Calculated properties

crystal, case, functional, remark, "Ir 4f7/2 BE (vs. E_F, one-point calibration to experiment) [eV]", binding energy offset of the iridium 4f7/2 photoemission peak from the substrate's own peak [eV]
"p(2×2)-O/Ir(111) (0.25 ML, fcc hollow)", "surface Ir atom (bonded to 9 Ir, and to O of the adsorbate; 1.2 Å below the adsorbate-free surface's top heavy atom; one of 2 alike) beside reacted O3 (split into O2 (on Ir) and O (on Ir)), surface coverage 0.98 nm⁻²", PBEsol ΔSCF on r2SCAN+rVV10 geometries, other products may be lower, 60.50, -0.31